First-principles data

* a-In-Ga-O (cation ratio In:Ga = 1:5), In atom (with a share of the trapped electrons; neighbours O at 2.09, 2.11, 2.25 and 2.33 Å; nearest metal Ga at 2.63 Å; 2.56 Å from the defect) at interstitial H (charge -1; as a hydroxyl; nearest metals Ga at 2.4 Å, In at 2.6 Å, Ga at 2.6 Å, Ga at 2.9 Å and In at 3.2 Å): HSE06 on r2SCAN geometries (remark: such values missed their lab check, which had only other elements; a learned potential made the glass; metals trap two of the electrons, and in HSE06 such forms are almost never as stable as charge +1; includes a lasting rearrangement of the glass) ¹¹⁵In nuclear quadrupole coupling constant (C_Q) 461 MHz, EFG tensor asymmetry 0.17